First-principles data

Formula; System; Method; Remark; Result
cubic diamond (carbon); point defect Co_C, charge state -2, 3 unpaired electrons, free-carrier scattering neglected; HSE06 (partly with r2SCAN force constants) + T-matrix and Boltzmann transport; "the same calculation in r2SCAN missed its lab check on dopants that give free carriers; leaves out scattering by the defect's spin or reorientation; rough, as it's largely extrapolated to long waves; from a small supercell, whose images affect the defect strongly"; κL at 300 K with 1 × 10²¹ defects/cm³ 200 W/(m K)
zinc-blende silicon carbide; vanadium-for-C substitution, 1 × 10²⁰ defects per cm³ in the +1 charge state, 2 unpaired spins each, vanadium displaced to an interstitial-like position next to its vacated site, excluding scattering by free carriers; PBEsol (partly with r2SCAN force constants) + T-matrix and Boltzmann transport; "the same calculation in r2SCAN missed its lab check on dopants that give free carriers; the defect's scattering is probably a little low; leaves out scattering by the defect's spin or reorientation; may not be converged in the phonon mesh; sensitive to a small gap between the defect's levels"; "lattice thermal conductivity κL at 300 K for a boundary mean free path of 20 nm 24.4 W/(m K); lattice thermal conductivity κL at 300 K for a boundary mean free path of 100 nm 45.3 W/(m K); lattice thermal conductivity κL at 300 K for a boundary mean free path of 1000 nm 67.7 W/(m K)"